DFT results

Crystal	Symmetry	Method	Computed electronic band gap [eV]
Ti3PtN	Pm-3m	r2SCAN meta-GGA	0.00
Y2NF3	I-42d	HSE06 hybrid DFT	4.63
rhombohedral Cs9Ag3Sb2I6	R-3m, no. 166	HSE06 hybrid DFT	2.06
trigonal PbMgTeO6	P321, no. 150	HSE06 hybrid DFT	2.68
monoclinic NiTiF8	C2/m, no. 12	HSE06 hybrid DFT	2.25
orthorhombic ordered In1.5Ga0.5O3	Pnma, no. 62	HSE06 hybrid DFT	2.80
Sr16Ti6IrNbO32	P-1	DD-r2SCANH with spin-orbit coupling	2.40
triclinic TlZn8Te6Se3	P1, no. 1	HSE06 hybrid DFT	0.75
tetragonal B2AsP	I-42d, no. 122	DD-RSH-CAM with spin-orbit coupling	1.80
triclinic Ru11TcO47Br	P1, no. 1	HSE06 hybrid DFT	2.90
Sc4Zr3O12	P-1	G0W0 with spin-orbit coupling	6.40
trigonal Li2YCuP2	P3m1, no. 156	r2SCAN meta-GGA	0.20
monoclinic K4CuAgBi2	C2/m, no. 12	HSE06 hybrid DFT	1.37
triclinic Ba8Co5Ge7O28	P1, no. 1	r2SCAN+U	1.05
triclinic Ga27As25N2	P1, no. 1	HSE06 hybrid DFT	0.80
monoclinic V5O6	C2/c, no. 15	HSE06 hybrid DFT	1.23